[non-spin-polarized r²SCAN+rVV10//rev-vdW-DF2] reaction SiH3SiH2* → SiH3* + SiH2* on C49-TiSi2(021) (remark: the same calculation in rev-vdW-DF2 missed its lab check; these minima needn't be the lowest): forward barrier height from the neighbouring reactant-side minimum to the transition state = -0.003 eV, activation energy for the back reaction from the local minimum just after the saddle point = 0.421 eV